Computed values

monoclinic Pr8C8Cl5 (space group P2_1/c) | r²SCAN | nearest neighbours (C–C): 1.34 Å | nearest neighbours (Pr–C): 2.42 Å | nearest neighbours (Pr–Cl): 2.91 Å